crystal  symmetry  functional  result
ZrVMo  Imma, orthorhombic  r2SCAN  interband part of Im ε(ω) at a photon energy of 0.5 eV 85; interband part of Im ε(ω) at a photon energy of 0.75 eV 52; interband part of Im ε(ω) at a photon energy of 1 eV 39; interband part of Im ε(ω) at a photon energy of 1.25 eV 39; interband part of Im ε(ω) at a photon energy of 1.5 eV 43; interband part of Im ε(ω) at a photon energy of 2 eV 38
Rb2NaLiS2  Ibam, orthorhombic  r2SCAN+rVV10  enthalpy of formation -1.3 eV per atom
InNbF5  Imma, orthorhombic  r2SCAN shifted to the HSE06 gap  long-wavelength refractive index 1.63; ε∞ 2.67; refractive index at 589 nm 1.67; long-wavelength Δn 0.040; optical birefringence at 589 nm 0.048; direct-transition absorption onset at α = 1 × 10⁴ cm⁻¹ 3.70 eV
FrNbF6  P42/mcm  r2SCAN  electron density-of-states effective mass 26 mₑ; effective density of states in the conduction band at 300 K 3.3e+21 per cm³; E_CB2 − E_CB1 0.00 eV; mh 10 mₑ; density of states effective mass of holes 12 mₑ; effective density of states at the valence band edge at 300 K 9.9e+20 per cm³
Pd3AuAs8  R-3, rhombohedral  r2SCAN  number of electrons in occupied 4p states per As atom 3.4; centroid of the occupied As 4p PDOS (EF = 0) -3.72 eV
AgAuSn2  R3m, rhombohedral  r2SCAN  ⟨V_Bader⟩(Ag) 22.9 Å3; ⟨V_Bader⟩(Au) 24.9 Å3; ⟨V_Bader⟩(Sn) 23.3 Å3
CaHgAl2Br8  R-3  r2SCAN+rVV10  energy above hull (E_hull) 45 meV atom⁻¹; cohesive energy of the solid 3.23 eV per atom; D_calc 4.08 g/cc; E_form (SOC) -1.356 eV per atom
TaNi3S4  P-43m, cubic  r2SCAN  saturation magnetisation μ_0M_s 0.23 T; spin polarization at the Fermi level -100 %
La4Ni2Cu  Cc, monoclinic  r2SCAN  La-5d N(EF) per eV per La atom 0.94; La-4f N(EF) per eV per La atom 0.095; Ni-3d N(EF) per eV per Ni atom 0.26; Cu-3d N(EF) per eV per Cu atom 0.083
Nb3Fe7CoAl  P3m1, trigonal  r2SCAN + SOC  magnetocrystalline anisotropy constant -0.46 MJ/m³; magnetocrystalline energy -0.058 meV per magnetic atom; spin-only saturation magnetization μ₀M_s 1.20 T
Y6AtO12  R-3, rhombohedral  r2SCAN  number of electrons in occupied 4d states per Y atom 1.2; centroid of the occupied Y 4d PDOS (EF = 0) -2.96 eV; number of electrons in occupied 6p states per At atom 1.8; centroid of the occupied At 6p PDOS (EF = 0) -6.21 eV; number of electrons in occupied 2p states per O atom 4.9; centroid of the occupied O 2p PDOS (EF = 0) -2.55 eV
InSnBi2  P4/mmm, tetragonal  r2SCAN+rVV10  unscreened free-electron (Drude) plasma energy 8.58 eV; lowest-energy plasmon 13.51 eV; Q_LSP (−ε′/ε″) at 633 nm 1.1; solar absorptance αs (opaque) 17 %; light transmittance τv of a 10 nm layer 12 %; hyperbolic window width 0.00 eV
FrSr2IO6  R3, rhombohedral  r2SCAN  splitting of the top two valence bands 0.01 eV
Mg4SnBi  C2/m  r2SCAN  enthalpy of formation -0.2 eV per atom
RbReF6  R-3m, rhombohedral  r2SCAN  nearest-neighbour Re–F distance 1.89 Å; nearest-neighbour Rb–F distance 2.95 Å
BaPtIn4  Pmma, orthorhombic  r2SCAN  Ba-5d N(EF) per eV per Ba atom 0.26; Pt-5d N(EF) per eV per Pt atom 0.18; In-5s N(EF) per eV per In atom 0.087; In-5p N(EF) per eV per In atom 0.20